Computed values

When LiTiIrSn (space group F-43m, no. 216) is calculated with r2SCAN meta-GGA, the volume is 15 Å³ per atom.
We ran DFT (PBEsol) on SrCa2Cu9 (space group R-3m, no. 166) ((0001) biaxial strain, ε = -1%) and found that its density of states within about 0.4 eV of the Fermi level is 0.449 states/eV per atom, its energy relative to the unstrained cell is 1.558 meV/atom and its mean in-plane stress, positive in tension is -1.209 GPa.
We ran DFT (PBEsol) on NiWO4 (space group P2/c) (+1.5% uniaxial strain along [010]) and found that its net moment is 0.3 μB per atom.
We ran MACE-MPA-0 (machine-learned potential) on Ba3IrO6 (space group Fm-3m, no. 225) and found that its elastic constant C11 is 192.0 GPa, its elastic constant C12 is 38.17 GPa and its elastic constant C44 is -67.55 GPa.
We ran MACE-MPA-0 (machine-learned potential) on Mo2As2P (space group Cm, no. 8) and found that its energy of formation is -0.3 eV per atom.
When LaIn2BiTe4 (space group P2/m, no. 10) is calculated with N12, the bulk modulus is 28 GPa.
We ran r2SCAN+rVV10 on quadruple perovskite YCr4Cu3O12 (remark: doubtful) and found that its net moment is 0.3 μB per atom.
When Rb4SnPb3Br12 (space group I4/m, no. 87) is calculated with HSE06 hybrid DFT, the theoretical band gap is 2.2 eV.
We ran DFT (PBEsol) on Sr2SnO4 (space group P2_1/c, no. 14) (uniaxial strain ∥ [010]: +1.6%, transverse dimensions constant) and found that its energy relative to the unstrained cell is 1.785 meV/atom and its uniaxial stress, positive in tension is 2.434 GPa.
We ran SG4 on W4SO7 (space group R3, no. 146) and found that its reflectance at 589 nm is 55.54 %, its refractive index at 589 nm is 1.880, its extinction coefficient at 589 nm is 2.936, its refractive index at 193 nm is 2.128 and its extinction coefficient at 193 nm is 1.385.
We ran r2SCAN-L on Ni3GeS4 (space group Fmm2) and found that its density of states within about 0.4 eV of the Fermi level is 0.820 states/eV per atom.
When ScAgMo2O8 (space group P-3m1) is calculated with PET-MAD-S 1.6+D3(BJ) (machine-learned potential), the lowest optical phonon at the zone centre (negative if imaginary) is -47.58 cm⁻¹.
When unstrained SiC (3C, F-43m) is measured, the smallest direct gap is 6.0 eV (298 K). When 4H-SiC (space group P63mc) (+4.5% shear strain between [1-100] and [11-20]) is calculated with evGW@r2SCAN, the theoretical smallest direct gap is 4.500 eV.
We ran DFT-LDA on NaCaIrH6 (space group P4/nmm, no. 129) ((001) biaxial strain, ε = +0.8%) and found that its mean electron mass is 0.53 electron masses.
When SrFeCr2O8 (space group P-3m1, no. 164) (+2% uniaxial strain parallel to [11-20]) is calculated with HSE12s, the largest spin moment on one atom is 4.250 μB.
When NaLi3ZrSe2S2 (space group Cmm2, no. 35) is calculated with PET-MAD-S 1.6+D3(BJ) (machine-learned potential), the energy of formation is -1.5 eV per atom.